Simulation summary

ScIr2Co in C2/m was studied in PBEsol, where its longitudinal speed of sound in a polycrystal equals 5.132 km/s, its transverse speed of sound in a polycrystal equals 2.755 km/s and its elastic Debye temperature equals 380.8 K. Ir2SnB2 in I4/mmm was studied in PBEsol, where its density of states within about 0.4 eV of the Fermi level equals 0.320 states/eV per atom.